First-principles data

gas-phase reaction InMe2(GeH3) → InMe2 + GeH3 by a collision-limit estimate on ωB97M-V//PBE0-D3(BJ) (remark: not checked against measurements) → maximum possible log10 k∞ at 200 °C, k∞ in s⁻¹ -10.9, maximum possible log10 k∞ at 300 °C, k∞ in s⁻¹ -6.0, maximum possible log10 k∞ at 400 °C, k∞ in s⁻¹ -2.6
amorphous HfO2 with 6.7 OH per nm², F atom (bonded to Xe; accepting an H bond from O) of intact adsorbed XeF2, coverage 0.84 per nm² by PBEsol ΔSCF on r2SCAN+rVV10 geometries (remark: its lab check passed, but had no case like this; one small patch, and a learned potential made the glass; at best metastable, as a reacted form is lower; less sure, as electrons probably drifted into a level that the hole pulls down) → F 1s XPS peak position on a binding-energy scale zeroed at the adsorbate-free surface's vacuum level and calibrated with one measured line 689.92 eV
bare (2×1) surface of three epitaxial Ge layers on Si(001), reaction Si2H6(g) → Si2H5* + H* (dissociative adsorption) at the two atoms of one dimer (bare Ge and bare Ge), in-plane supercell area 2.36 nm² by r2SCAN+rVV10 (remark: this method missed its lab check on barriers) → transition-state energy relative to the adsorbed state 0.54 eV, saddle-point energy relative to the separated reactants -0.01 eV, reverse barrier 1.75 eV, E_a,overall (largest energy increase from any state to a later one) 0.54 eV
the reaction Mo(CH2CHCH2)Cp(CO)2* → Mo(CH2CHCH2)Cp(CO)* + CO* on Mo(321) by r2SCAN+rVV10//rev-vdW-DF2 (remark: the same calculation in rev-vdW-DF2 missed its lab check; the barrier may be far too high, as the path may not begin at the reactant's lowest pose) → E_TS − E_IS, with the adsorbed reactant as initial state 1.64 eV, apparent activation barrier, referenced to the gas-phase reactant -4.72 eV
hydrogen-passivated silicon (110) surface outside the reaction site, reaction Si2H6(g) → Si2H5* + H* (dissociative adsorption) at two bonded surface atoms (bare Si and bare Si), in-plane supercell area 1.25 nm² by HSE06-D3(BJ)//r2SCAN+rVV10 with a ωB97M-V cluster correction (remark: not checked against measurements) → energy of adsorption before reaction, with negative values for bound states -0.57 eV, E(product) − E(separated reactants) -2.46 eV
L21 ScNi2Ga, orientation-averaged, single crystal, diffuse surface scattering (p = 0) by RPBE + a Boltzmann size-effect model (remark: not checked against measurements; its bulk resistivity comes from a calculation that missed its lab check) → resistivity at 295 K for a film thickness of 5 nm 30.8 μΩ-cm, resistivity at 295 K for a film thickness of 10 nm 25.7 μΩ-cm, resistivity at 295 K for a film thickness of 20 nm 23.3 μΩ-cm, resistivity at 295 K for a film thickness of 50 nm 22.0 μΩ-cm
the gas-phase dissociation GeF(NH2)2⁺ → Ge(NH2)2 + F⁺ by ωB97M-V//ωB97X-D3(BJ) (remark: not checked against measurements) → 0 K dissociation energy 13.56 eV
magnesia (Fm-3m), Ba at the Mg position, neutral, defect concentration 1 × 10²⁰ cm⁻³ by r2SCAN + T-matrix and Boltzmann transport (remark: this method missed its lab check) → lattice thermal conductivity (T = 300 K, boundary mean free path Λ_b = 20 nm) 15.0 W/(m K), lattice thermal conductivity (T = 300 K, boundary mean free path Λ_b = 100 nm) 21.8 W/(m K), lattice thermal conductivity (T = 300 K, boundary mean free path Λ_b = 1000 nm) 27.5 W/(m K)
P42/nmc tetragonal ZrO2, In on 6.25% of cation sites, compensating O vacancies on 1.56% of O sites, in-plane lattice fixed to the polar phase's (111) plane at 0% biaxial strain, most stable orientation of this phase, one Zr30In2O63 special quasirandom structure by LDA (remark: the same calculation in r2SCAN+rVV10 missed its lab check) → mean static k value at fixed strain 40.4, strain-clamped static relative permittivity normal to the film, c axis at about 55° to the normal 39.2, lowest eigenvalue of the clamped static dielectric tensor 20.9, median principal value of the static relative permittivity tensor, constant strain 49.2, highest principal component of the static clamped-strain permittivity 51.2
gaseous GaCl2Br, name: bromodichlorogallium by binary-encounter-Bethe (BEB) theory on Hartree-Fock orbitals with an ωB97M-V threshold (remark: not checked against measurements) → Maxwellian electron-impact ionization rate coefficient at T_e = 2 eV 1.9e-16 m³/s, Maxwellian electron-impact ionization rate coefficient at T_e = 3 eV 2e-15 m³/s, Maxwellian electron-impact ionization rate coefficient at T_e = 5 eV 1.5e-14 m³/s, Maxwellian electron-impact ionization rate coefficient at T_e = 10 eV 8.4e-14 m³/s
polar orthorhombic (Pca21) ZrO2 with Se on 6.25% of the anion sites, stress-free, Zr32O60Se4 cell, single domain, axis 1 the long one and 3 along the polarization as counted from fluorite by PBEsol (remark: not checked against measurements) → 33 component of the piezoelectric stress tensor e -2.01 C/m², 31 component of the piezoelectric stress tensor e -1.31 C/m², 32 component of the piezoelectric stress tensor e -1.19 C/m², 15 component of the piezoelectric stress tensor e -0.16 C/m², 24 component of the piezoelectric stress tensor e 0.30 C/m²
iridium monosilicide (Pnma), freestanding 0.47-nm-diameter nanowire oriented along the [010] direction, 4 atoms per unit cell, composition Ir2Si2 by RPBE on rescaled r2SCAN geometries (remark: not checked against measurements) → energy per atom relative to the bulk crystal at 0 K 1.405 eV atom⁻¹, excess energy normalized by the nominal surface area at 0 K 1.83 J m⁻²
InP (F-43m), ordered alloy with C on 1 of 8 In sites, neutral In7CP8 cell of symmetry F-43m, in shear on (111) along [11-2], other stresses relaxed by HSE06 on r2SCAN geometries (remark: on a coarse k-mesh that may miss the band edges) → band gap at the r2SCAN peak stress (highest occupied to lowest unoccupied level, zero if the solute adds carriers) 0.00 eV
fluorinated α-Al2O3(0001), with 15.3 F per nm², top Al atom (originally bonded to 3 O and 3 F) carrying 2 Cl (the surface has 2 F fewer), 1.37 nm² cell by r2SCAN+rVV10 (remark: a state may be metastable) → Bader charge q of the aluminum atom 2.57 e, sum of the Bader charges of the ligands -1.62 e, outward atomic displacement of Al 0.08 Å, shortest aluminum–surface bond length 1.77 Å, CN of Al to the surface (remaining bonds, excluding ligands) 4
m-HfO2(010) between two W(110) contacts (5.6 extra O/nm²), O atom (bonded to 1 Al at 1.89 Å, 1 W at 2.01 Å and 1 Hf at 2.09 Å; bonded to the added Al; 2.0 Å into the monoclinic HfO2(010) from the electrode's outer plane) at Al on Hf's site (3.0 Å into the monoclinic HfO2(010) from the electrode's outer plane) in a stack by LAK ΔSCF on r2SCAN geometries (remark: atoms' shifts narrowly missed their lab check; one small model of the interface) → change in the same atom's O 1s binding energy on introducing the defect -0.27 eV
bcc W(100) roughened by a compact island of about half a monolayer of its own atoms, 161 Å² surface cell by r2SCAN + Boltzmann transport (remark: this method missed its lab check; the bare face reconstructs in this cell) → surface diffuseness 1 − p (0 = fully specular) 0.811, (ρ_film − ρ_0)·t/2 for a thick film with two identical surfaces 15.78 μΩ cm nm
SiMe3(OEt) adsorbed on bare θ-TaN(0001), ending in Ta, molecular adsorption, coverage 1.12 nm⁻² by vdW-DF2 (remark: the surface is metastable, as it has a lower form; at best metastable, as a reacted form is lower in r2SCAN+rVV10) → length of the shortest adsorbate-to-surface O-Ta bond 2.65 Å
amorphous oxide with a metal composition of In:Ga:Zn = 4:1:1, O atom (neighbours Zn at 1.94 Å (which has 5 O), In at 2.04 Å (6 O), In at 2.05 Å (5 O); 3.16 Å from the defect) at an O vacancy (charge 0; the missing O was bonded to 3 In and 1 Zn; nearest metals In at 1.9 Å, In at 2.0 Å, In at 2.4 Å, Zn at 2.7 Å and Ga at 3.6 Å), 1 eV smearing, energy calibration from the experimental ZnO peak position by r2SCAN with half a core hole (remark: such values missed their lab check; a learned potential made the glass; it may ionize in a larger cell) → 5th peak energy in O K-XANES (of 5 peaks) 543.2 eV
C49 hafnium disilicide (Cmcm), r2SCAN-relaxed structure, c < a < b by r2SCAN → v_F (Fermi-surface average) 7.15 ×10⁵ m/s
polar o-phase (Pca21) ZrO2 (100) film with 6 layers of metal ions and vacuum on both sides, clean slab at -3% equibiaxial strain, polar axis along [001] by one-shot HSE06 on r2SCAN+rVV10 orbitals and geometries (remark: not checked against measurements; the k-mesh can miss a band edge) → E_ea relative to the bulk conduction-band edge (mean of both sides) 3.19 eV
beta-silicon nitride (P6_3/m), Pt at the Si position by r2SCAN (remark: this charge state isn't settled) → Bader charge of the Pt atom in charge state 0 1.07 e, Bader charge of the Pt atom in charge state -1 0.88 e, Bader charge of the Pt atom in charge state -2 0.53 e
gas-phase dissociative electron attachment e⁻ + HfI(NMe2)2 → Hf(NMe2)2⁻ + I by PBE0-D3(BJ)//ωB97X-D3(BJ) (remark: not checked against measurements; includes a large, rough spin-orbit shift) → thermochemical onset at 0 K 3.80 eV
wurtzite-type Al0.67Sc0.33N with calcium substituted on 8.33% and silicon on 8.33% of the cation sites, fully relaxed Al24Sc16Si4Ca4N48 supercell, one special quasi-random structure by r2SCAN+rVV10 → piezoelectrically stiffened longitudinal sound velocity along the c axis 8.47 km/s
Al(Me-amd)I adsorbed on Al/Rh-terminated RhAl(110), Me-amd: N,N'-dimethylacetamidinate by rev-vdW-DF2 (remark: a pose with a barely broken bond is lower; some starts fell apart, so it may be short-lived) → carbon–carbon bond length in the adsorbate 1.49 Å, intramolecular Al–I bond length of the adsorbed species 2.88 Å
tungsten vacancy in free-standing single-layer 2H-WS2 by HSE06 (remark: a charge is only barely stable; such values missed their lab check) → charge-state transition level (2−/1−) referenced to the VBM 2.31 eV, charge-state transition level (2−/1−) under the CBM 0.05 eV, charge-state transition energy E(-1/-2) on the absolute vacuum scale -3.80 eV
wurtzite GaN (P63mc), vacancy of N, net spin 0 μB at charge +1 and 1 μB at charge 0 by HISS (remark: such values missed their lab check) → E_rel (q = +1, from the q = 0 geometry) 0.89 eV, Huang-Rhys parameter for charge state +1, from the relaxed geometry of charge state 0 30, effective phonon energy ħΩ in charge state +1, along the +1/0 configuration coordinate 26 meV, effective phonon energy ħΩ in charge state 0, along the +1/0 configuration coordinate 26 meV, photoluminescence linewidth at 0 K for recombination of a valence-band hole with the defect in charge state 0 0.43 eV
polar orthorhombic (Pca21) ZrO2 with Ga on 6.25% of the cation sites and compensating vacancies on 1.56% of the O sites, (111)-oriented film at -1% biaxial strain, single Zr30Ga2O63 special quasirandom structure by r2SCAN+rVV10 (remark: the polar phase is strongly distorted) → average dynamical charge of Ga, Born (transverse) 3.44 e, average dynamical charge of Zr, Born (transverse) 5.34 e, average dynamical charge of O, Born (transverse) -2.65 e
anatase (TiO2)_8 containing 1 substitutional Ce at Ti positions, stress-free, space group Cmm2 by r2SCAN+rVV10 (remark: not checked against measurements; functionals give different space groups) → average Ti bond length 1.940 Å, shortest bond distance involving titanium 1.814 Å, ECN of Ti 5.7, maximum displacement d_max of Ti from its ideal site 0.29 Å, average Ce bond length 2.206 Å, shortest bond distance involving cerium 2.148 Å
two-atom system of uncharged Zn and Nb in free space, lowest electronic state found, relative to the separated-atom limit by scalar-relativistic r2SCAN (remark: not checked against measurements) → V(r = 1.3 Å) 35.96 eV, V(r = 1.4 Å) 23.89 eV, V(r = 1.5 Å) 15.88 eV, V(r = 1.6 Å) 10.53 eV, V(r = 1.8 Å) 4.403 eV, V(r = 2 Å) 1.523 eV
interstitial O in a non-crystalline In-Ga-Zn mixed oxide (In:Ga:Zn = 3:1:2 by moles of metal), where the defect of charge 0 is a peroxide species, first O coordinated to Zn at 2.16 Å and In at 2.21 and 2.40 Å, second to In at 2.12 and 2.25 Å by HSE06 (relaxed in HSE06) (remark: a learned potential made the glass; not checked against measurements, and a related check on crystals missed; one site in one model; includes a lasting rearrangement of the glass) → charge-state transition level (1−/0) under the CBM 0.55 eV, charge-state transition level (2−/1−) under the CBM 1.25 eV, charge-state transition level (2−/0) referenced to the VBM 1.29 eV, charge-state transition level (1−/0) referenced to the VBM 1.64 eV, charge-state transition level (2−/1−) referenced to the VBM 0.94 eV
TiTaN2 (I4_1/amd), Cu at the Ti position, chemically ordered alloy by r2SCAN → Bader charge on Cu 0.73 e, atomic magnetic moment of copper 0.0 Bohr magnetons, trace of the relaxation volume tensor 1.7 Å^3, closest Cu-N contact 2.05 Å
B20 CoSi (P213) by optB88-vdW//rev-vdW-DF2 → heat of formation at 298 K from harmonic phonons -0.477 eV atom⁻¹